First-principles data

| Formula | Symmetry | Functional | C_abs/V of a small sphere in water (400–700 nm) [μm²/μm³] | C_abs/V of a small sphere in water (700–1350 nm) [μm²/μm³] |
|---|---|---|---|---|
| YMg4Ni2 | P42/mnm | r2SCAN | 17 | 4.7 |
| YZn3 | Pnma | r2SCAN | 14 | 4.9 |
| La4Ag2N | I4/mmm | r2SCAN | 28 | 7.6 |
| Ba2Pd6ZnAs | C2/m | r2SCAN | 17 | 5.3 |